Calculated properties

formula	space group	method	remark	result
Pd4 S1	P4̄2₁c	hybrid DFT (HSE06)	-	volume 14.8 Å^3/atom
Sr2MnMgO2Se2	Cm	DFT (PBEsol)	doubtful	hole eff. mass (directional harmonic avg.) 3.894 m₀